| formula | symmetry | system | theory | remark | result |
|---|---|---|---|---|---|
| SrTiNi2Sb2 | R3m | (11-20) surface, 4.3 Å film | DFT (PBE) | - | γ_surf 1.0 J/m² |
| GeN4Si2 | P21/m, monoclinic | substitutional carbon impurity at the nitrogen site (CN) (site 4 of 4), substituted fraction x = 1/16 | PET-OMat-S (machine-learned potential) | - | substitutional energy 3.4 eV |
| LaYO3 (lanthanum yttrium oxide) | P1, triclinic | neutral oxygen monovacancy (VO) (site 7 of 9), 30-atom cell, chemical potentials of the pure elements | MACE-MPA-0 (machine-learned potential) | - | formation enthalpy 6.3 eV |
| GaBP2 | P3m1 | (11-20) surface, 3.5 Å film | PBE+D4 | - | conduction band minimum below the vacuum level 4.4 eV |
| BaPtGe (barium platinum germanide) | P213, cubic | (001) surface, 10.3 Å thick | DFT (PBE) | - | work function Φ 2.9 eV |
| ordered Hf0.5Zr0.5STe | - | two-dimensional structure | r2SCAN meta-GGA | doubtful | conduction band minimum below the vacuum level 4.7 eV |
| AuNiO2 (gold nickel oxide) | P63/mmc, hexagonal | neutral lithium at an interstitial site (Li_i), 32-atom supercell | DFT (PBEsol) | - | electronic DOS in a window of about ±0.4 eV centered on the Fermi energy 0.517 states/eV per atom; DOS spin polarization near E_F 53.59 %; total magnetization of the cell 7.648 μ_B; largest single-site spin moment (m_max) 0.894 μ_B |
| ordered Cd0.75Hg0.25S0.5Se0.5 | Cm, monoclinic | - | HSE06@PBE | - | theoretical band-gap energy 1.1 eV |
| S2Se4Sn3 | Cm, monoclinic | - | AM05 | - | electron effective mass m* 0.37 m_e |
| Cl2CsI | R-3m, rhombohedral | neutral chlorine interstitial (Cl_i), 32-atom supercell | DFT (PBEsol) | - | total magnetization of the cell 1 μ_B; largest single-site spin moment (m_max) 0.402 μ_B |
| ordered ZnS0.6Se0.4 | Cm, monoclinic | neutral sulfur monovacancy (VS) (site 3 of 3), 30-atom cell, chemical potentials of the pure elements | DFT (PBE) | doubtful: it includes the strain energy of another functional's geometry | formation enthalpy 3.1 eV |
| ordered Mg0.25Cd0.5Zn0.25S | Pm, monoclinic | neutral cadmium-on-zinc antisite defect (CdZn), 32-atom cell, chemical potentials of the pure elements | r2SCAN meta-GGA | - | formation enthalpy 0.2 eV |
| MoSeTe | Pm, monoclinic | - | PET-OMAD-S+D3(BJ) (machine-learned potential) | - | bulk modulus B 68 GPa |
| VReS4 (vanadium rhenium sulfide) | - | two-dimensional structure | HSE06 hybrid DFT | - | valence band maximum below the vacuum level 6.6 eV |
| NaLiTa2O6 | R3 | - | revPBE | - | theoretical band-gap energy 3.3 eV |
| intermetallic Fe5Ni | R-3m, rhombohedral | - | MEAM (force field) | - | average volume per atom 14 Å3/atom |